Relaxed structures from a DFT study of these cases:
- an O vacancy with added 2 H near the interface of amorphous SiO2 on β-Ga2O3(-201)
- an O vacancy near the interface of amorphous SiO2 on β-Ga2O3(-201)

They can include metastable forms and reference structures, such as a clean host or a free molecule. Learned potentials proposed many of the starting structures, and made any amorphous part.

A periodic cell (Ga60H2O155Si33, charge +1, net moment 1 μB), relaxed in HSE06:
250
Lattice="10.5862 0 0 0.3246 10.5813 0 0 0 27.0751" pbc="T T T"
Ga 4.166 6.919 0.3
Ga 8.067 0.648 0.41
Ga 10.353 2.928 0.657
Ga 1.813 4.835 0.656
O 3.572 5.242 0.811
O 9.853 1.155 0.861
O 5.901 7.252 0.885
O 8.134 9.458 0.95
O 1.528 3.085 1.077
O 8.962 6.508 1.061
O 2.133 0.312 1.207
Ga 6.452 8.908 1.321
O 10.8 8.884 1.294
O 7.036 1.716 1.438
O 6.385 4.541 1.446
O 3.14 8.06 1.424
O 4.208 2.461 1.477
O 5.226 10.194 1.52
O 9.179 3.89 1.617
O 0.911 6.047 1.679
Ga 4.642 4.181 2.182
Ga 0.254 0.142 2.277
Ga 5.405 1.297 2.332
Ga 7.529 3.315 2.313
Ga 6.696 6.173 2.286
Ga 9.102 8.564 2.345
Ga 2.569 2.192 2.392
Ga 1.558 7.619 2.413
Ga 3.613 9.689 2.408
Ga 9.78 5.526 2.53
O 7.275 8.077 2.992
O 0.884 1.614 3.284
O 5.169 5.776 3.342
O 1.794 9.395 3.33
O 9.63 10.146 3.295
O 3.071 3.773 3.38
O 8.041 5.383 3.444
O 10.115 7.355 3.423
O 3.576 0.838 3.45
O 5.879 2.963 3.455
O 6.458 0.191 3.65
O 8.623 2.37 3.688
O 0.229 4.47 3.743
O 4.621 8.646 3.692
O 2.403 6.63 3.791
Ga 8.124 0.699 4.173
Ga 10.33 2.768 4.182
Ga 1.942 4.909 4.215
Ga 4.139 6.962 4.223
Ga 6.281 9.137 4.254
Ga 1.695 9.517 5.213
Ga 3.558 1.045 5.288
Ga 5.734 3.183 5.253
Ga 7.91 5.324 5.277
Ga 10.075 7.417 5.282
O 5.23 1.519 5.884
O 7.411 3.664 5.877
O 9.59 5.758 5.895
O 1.161 7.881 5.857
O 3.356 9.96 5.857
O 0.236 0.14 6.026
O 6.742 6.529 6.022
O 8.887 8.631 5.993
O 8.036 0.824 6.058
O 2.418 2.25 6.087
O 10.247 2.912 6.061
O 4.59 4.358 6.08
O 1.819 5.018 6.088
O 3.994 7.135 6.079
O 6.16 9.282 6.084
Ga 8.46 2.573 7.049
Ga 9.563 10.149 7.009
Ga 6.249 0.485 7.117
Ga 0.873 1.669 7.065
Ga 3.041 3.789 7.094
Ga 10.661 4.658 7.08
Ga 5.199 5.913 7.056
Ga 2.232 6.783 7.055
Ga 7.361 8.049 7.072
Ga 4.39 8.928 7.103
O 9.689 1.332 8.046
O 9.107 4.069 8.14
O 3.426 5.539 8.091
O 0.689 6.2 8.111
O 5.609 7.676 8.067
O 2.844 8.32 8.084
O 7.776 9.817 8.075
O 5.016 10.484 8.138
O 6.928 2.003 8.176
O 1.256 3.439 8.154
O 6.244 4.867 8.311
O 8.418 6.987 8.286
O 10.577 9.096 8.268
O 1.884 0.642 8.391
O 4.057 2.755 8.396
Ga 7.943 5.301 8.824
Ga 10.12 7.411 8.828
Ga 1.696 9.516 8.843
Ga 5.746 3.212 8.92
Ga 3.568 1.09 9.013
Ga 9.612 1.453 9.856
Ga 3.282 5.695 9.926
Ga 5.464 7.804 9.905
Ga 7.623 9.973 9.92
Ga 1.137 3.583 10.011
O 4.976 6.122 10.433
O 7.147 8.284 10.432
O 9.329 10.412 10.424
O 0.644 1.922 10.611
O 2.808 4.056 10.608
O 4.335 9.034 10.615
O 7.842 5.422 10.692
O 2.19 6.941 10.693
O 10.02 7.465 10.696
O 1.51 9.57 10.683
O 6.104 0.488 10.825
O 5.699 3.357 10.835
O 3.518 1.352 10.909
O 10.58 4.748 10.936
O 8.519 2.451 11.08
Ga 8.182 7.209 11.589
Ga 10.42 9.321 11.596
Ga 5.903 5.139 11.74
Ga 0.735 6.337 11.693
Ga 2.837 8.496 11.72
Ga 6.694 1.974 11.78
Ga 4.853 10.423 11.824
Ga 8.943 4.344 11.879
Ga 1.717 0.886 11.971
Ga 3.746 3.074 12.004
O 8.853 8.805 12.485
O 0.025 0.315 12.642
O 6.564 6.642 12.59
Ga 9.36 1.585 12.723
O 3.166 10.158 12.661
O 0.954 8.037 12.823
O 4.443 4.624 12.908
O 3.847 7.462 12.931
O 2.168 2.508 12.955
O 1.724 5.35 13.005
O 9.107 6.126 12.96
O 7.726 0.918 13.111
O 5.22 2.022 13.136
O 9.839 3.257 13.217
O 5.875 9.559 13.18
Ga 7.68 9.713 13.523
Ga 0.98 3.768 13.635
Ga 5.581 7.776 13.7
Ga 3.364 5.926 13.788
H 6.726 3.636 14.39
Si 8.573 6.814 14.419
Si 0.756 8.057 14.447
O 7.464 8.044 14.514
Si 5.793 2.531 14.618
O 9.933 7.5 14.964
O 0.918 9.552 15.009
O 1.805 6.986 15.101
O 0.479 4.486 15.242
O 4.76 6.966 15.209
O 6.604 1.358 15.405
O 8.044 5.643 15.389
H 8.654 4.913 15.529
O 4.613 3.009 15.616
O 9.141 10.495 15.74
O 2.964 5.027 15.775
Si 1.382 5.602 15.917
Si 10.684 10.173 16.255
Si 7.588 0.715 16.497
Si 3.611 3.747 16.613
Si 4.621 7.614 16.686
O 0.542 0.912 16.782
O 2.27 2.897 16.816
O 3.657 8.932 16.762
O 6.111 8.019 17.186
O 0.722 6.02 17.297
O 8.403 1.714 17.44
O 10.667 9.041 17.398
O 6.95 10.414 17.397
Si 1.705 1.646 17.645
O 3.957 6.678 17.838
O 2.992 0.71 17.863
O 4.272 4.187 18.027
O 7.805 4.039 18.162
Si 3.503 9.729 18.182
Si 6.385 9.189 18.263
Si 10.516 6.065 18.709
O 8.902 6.264 18.705
Si 8.078 2.577 18.754
Si 4.607 5.584 18.832
O 6.184 5.909 18.904
Si 0.598 8.893 18.93
O 4.932 9.526 18.943
O 2.158 9.317 18.999
O 1.171 2.182 19.056
Si 7.656 5.321 19.132
O 0.297 4.679 19.406
O 0.517 7.369 19.446
O 7.521 8.854 19.35
O 6.751 2.039 19.497
O 10.1 9.792 19.744
O 9.325 2.572 19.778
Si 0.234 3.161 19.929
O 4.015 5.686 20.331
Si 8.624 9.462 20.372
O 7.738 4.829 20.669
O 7.719 0.211 21.049
Si 6.654 1.412 20.995
O 5.16 0.834 21.193
O 0.73 3.24 21.446
O 8.876 8.343 21.49
O 3.043 10.152 21.641
O 3.068 2.204 21.849
Si 4.199 5.444 21.948
Si 3.781 0.781 22.026
O 7.121 2.57 22.025
Si 7.108 4.194 22.029
O 5.538 4.56 22.137
Si 2.029 3.3 22.407
O 2.837 4.696 22.418
O 0.702 8.677 22.574
Si 1.965 9.682 22.808
O 4.404 6.75 22.883
Si 9.669 8.509 22.883
O 8.039 4.774 23.21
O 1.018 0.505 23.287
O 4.169 0.598 23.591
O 9.13 9.881 23.576
O 9.239 7.175 23.687
O 1.446 2.987 23.894
O 2.902 9.122 23.989
Si 8.134 6.074 24.178
O 6.637 6.618 24.282
Si 5.139 7.202 24.289
O 5.433 8.812 24.306
Si 0.823 1.601 24.438
Si 4.258 9.875 24.509
O 9.822 1.555 24.739
Si 8.917 0.19 24.919
O 8.606 5.634 25.649
O 4.245 6.846 25.569
O 7.62 0.662 25.718
O 1.57 1.246 25.834
O 9.97 9.739 25.949
O 4.058 10.355 26.049
O 10.682 7.218 26.275
O 1.823 9.218 26.389
Si 2.256 0.036 26.661
O 0.145 4.651 26.715
Si 0.342 8.735 26.714
Si 9.714 5.99 26.753

A periodic cell (Ga60H2O155Si33), relaxed in HSE06:
250
Lattice="10.5862 0 0 0.3246 10.5813 0 0 0 27.0751" pbc="T T T"
Ga 7.993 0.593 0.343
Ga 4.096 6.816 0.374
Ga 10.268 2.908 0.62
Ga 1.764 4.766 0.688
O 9.762 1.138 0.827
O 3.501 5.159 0.919
O 5.822 7.178 0.93
O 8.047 9.403 0.876
O 8.992 6.585 1.058
O 2.035 0.363 1.214
O 1.41 3.052 1.153
O 10.77 8.912 1.244
Ga 6.379 8.848 1.29
O 6.934 1.646 1.367
O 3.018 8.011 1.376
O 4.104 2.381 1.465
O 9.067 3.889 1.534
O 6.296 4.485 1.453
O 5.123 10.11 1.472
O 0.82 6.004 1.642
Ga 7.446 3.233 2.248
Ga 4.567 4.076 2.217
Ga 9.039 8.456 2.236
Ga 0.145 0.096 2.252
Ga 5.314 1.211 2.286
Ga 6.589 6.108 2.328
Ga 2.471 2.096 2.405
Ga 1.457 7.561 2.417
Ga 3.518 9.617 2.384
Ga 9.695 5.472 2.518
O 7.214 8.013 2.956
O 9.523 10.059 3.223
O 0.784 1.52 3.307
O 1.709 9.318 3.308
O 3.482 0.733 3.433
O 5.789 2.868 3.417
O 2.993 3.656 3.418
O 7.972 5.344 3.429
O 5.089 5.676 3.383
O 10.068 7.302 3.389
O 6.361 0.108 3.587
O 8.533 2.284 3.605
O 4.542 8.544 3.635
O 0.136 4.38 3.695
O 2.319 6.524 3.748
Ga 8.031 0.61 4.115
Ga 10.223 2.686 4.164
Ga 1.846 4.811 4.198
Ga 4.04 6.882 4.212
Ga 6.2 9.052 4.21
Ga 5.607 3.073 5.217
Ga 9.948 7.322 5.248
Ga 1.552 9.423 5.19
Ga 3.424 0.924 5.272
Ga 7.794 5.222 5.262
O 5.103 1.404 5.829
O 7.293 3.551 5.813
O 1.042 7.769 5.814
O 3.223 9.83 5.819
O 9.483 5.652 5.855
O 8.742 8.519 5.928
O 0.072 0.033 5.978
O 7.911 0.711 5.99
O 10.101 2.801 6.031
O 4.45 4.244 6.031
O 6.601 6.422 5.97
O 6.029 9.168 6.03
O 2.263 2.121 6.052
O 1.676 4.904 6.058
O 3.854 7.029 6.053
Ga 8.322 2.452 7.014
Ga 2.899 3.653 7.043
Ga 5.067 5.798 7.014
Ga 2.085 6.667 7.018
Ga 7.217 7.935 7.031
Ga 9.408 10.034 6.973
Ga 6.11 0.35 7.064
Ga 0.705 1.549 7.05
Ga 10.518 4.541 7.071
Ga 4.242 8.797 7.077
O 9.512 1.208 8.042
O 3.275 5.403 8.021
O 5.454 7.557 8.03
O 7.638 9.671 8.011
O 6.79 1.869 8.077
O 1.092 3.304 8.117
O 8.946 3.962 8.09
O 0.567 6.078 8.11
O 2.7 8.169 8.086
O 4.861 10.358 8.056
O 6.103 4.74 8.234
O 8.283 6.845 8.203
O 10.439 8.942 8.183
O 1.712 0.472 8.296
O 3.92 2.616 8.317
Ga 5.619 3.067 8.828
Ga 7.786 5.186 8.802
Ga 9.958 7.284 8.789
Ga 1.53 9.373 8.819
Ga 3.391 0.945 8.921
Ga 3.116 5.473 9.829
Ga 9.401 1.253 9.886
Ga 5.249 7.684 9.887
Ga 7.488 9.742 9.876
Ga 0.917 3.415 9.993
O 6.98 8.051 10.334
O 9.209 10.157 10.328
O 4.786 5.973 10.37
O 0.452 1.735 10.533
O 2.606 3.864 10.541
O 7.661 5.286 10.645
O 9.842 7.297 10.644
O 4.168 8.921 10.633
O 5.995 0.268 10.706
O 3.183 1.146 10.736
O 5.698 3.199 10.677
O 1.327 9.294 10.651
O 10.287 4.542 10.86
O 2.128 6.568 10.978
O 8.348 2.173 11.181
Ga 5.823 4.918 11.589
Ga 7.924 7.034 11.598
Ga 10.237 9.13 11.612
Ga 6.482 1.733 11.748
Ga 0.342 6.155 11.717
Ga 2.697 8.431 11.74
Ga 1.497 0.752 11.907
Ga 3.588 2.745 11.914
Ga 8.731 4.102 11.921
Ga 4.695 10.42 11.913
O 8.609 8.651 12.393
O 10.396 0.153 12.59
H 7.23 3.836 12.576
O 4.237 4.406 12.607
O 6.326 6.43 12.569
O 2.952 10.06 12.648
O 4.863 1.582 12.66
Ga 2.987 5.714 12.721
O 0.686 7.846 12.847
Ga 9.131 1.384 12.923
O 1.976 2.33 12.88
O 8.95 5.95 12.92
O 1.296 5.126 12.975
O 3.633 7.347 12.989
O 5.682 9.319 13.139
O 7.479 0.731 13.288
O 9.714 3.066 13.306
Ga 7.452 9.495 13.505
Ga 5.367 7.571 13.75
Ga 0.869 3.508 13.773
H 6.159 3.679 14.114
Si 8.401 6.548 14.428
Si 0.579 7.838 14.502
O 7.355 7.813 14.466
O 9.747 7.234 15.013
O 0.828 9.362 14.975
O 1.655 6.806 15.098
O 7.791 5.264 15.232
Si 6.798 3.957 15.383
O 4.834 7.204 15.435
O 0.944 4.128 15.456
O 9.266 0.452 15.693
O 7.612 2.596 15.785
Si 1.515 5.5 16.071
Si 0.5 10.454 16.12
O 1.188 1.148 16.267
O 5.569 4.23 16.4
Si 8.113 1.264 16.541
O 3.065 5.288 16.454
O 3.32 2.79 16.661
Si 4.856 7.949 16.82
O 3.884 9.276 16.9
O 6.877 0.309 16.975
Si 4.076 4.174 17.009
O 6.382 8.435 17.178
O 0.541 5.931 17.28
Si 2.114 1.964 17.353
O 0.546 9.61 17.481
O 8.92 1.682 17.866
O 4.306 7.088 18.093
Si 6.731 9.739 18.051
O 2.931 0.943 18.268
O 8.142 4.159 18.312
Si 3.778 10.021 18.345
O 1.25 2.887 18.369
O 4.284 4.498 18.596
Si 10.646 6.265 18.77
O 9.041 6.467 18.925
O 5.338 10.076 18.862
Si 8.478 2.734 18.991
Si 0.98 9.184 18.978
Si 4.808 5.954 19.109
O 6.416 6.07 19.052
O 7.963 9.478 19.075
O 2.573 9.351 19.224
Si 7.857 5.438 19.277
O 0.717 7.632 19.264
O 7.086 2.238 19.655
O 0.543 5.055 19.715
Si 0.643 3.45 19.766
O 10.522 10.058 19.881
O 9.746 2.828 19.984
Si 8.972 9.766 20.31
O 4.258 6.203 20.601
O 7.896 4.886 20.793
Si 6.899 1.546 21.108
O 1.511 3.1 21.062
O 8.038 0.413 21.154
O 5.412 0.933 21.242
O 9.087 8.52 21.34
O 3.265 10.326 21.761
Si 7.234 4.304 22.148
Si 4.362 5.667 22.123
Si 4.124 0.812 22.205
O 7.23 2.685 22.205
O 5.688 4.752 22.262
O 3.52 2.28 22.407
Si 2.336 3.359 22.417
O 3.025 4.815 22.482
O 0.876 8.79 22.581
Si 9.818 8.616 22.782
Si 2.145 9.79 22.859
O 4.506 6.921 23.122
O 8.179 4.873 23.315
O 1.162 0.578 23.375
O 9.234 9.95 23.506
O 4.689 0.359 23.648
O 9.344 7.289 23.582
O 1.358 3.126 23.719
O 3.071 9.202 24.041
Si 8.265 6.223 24.191
O 6.768 6.759 24.34
Si 0.819 1.756 24.391
Si 5.231 7.178 24.561
O 9.818 1.617 24.671
Si 4.386 9.909 24.698
Si 8.943 0.234 24.861
O 5.427 8.74 24.996
O 7.624 0.688 25.637
O 8.726 5.815 25.663
O 4.306 6.522 25.685
O 1.493 1.509 25.864
O 9.927 9.742 25.908
O 3.672 0.106 26.064
O 0.248 7.262 26.29
O 1.802 9.427 26.316
Si 2.184 0.26 26.652
O 0.151 4.649 26.694
Si 0.376 8.812 26.672
Si 9.828 6.066 26.785
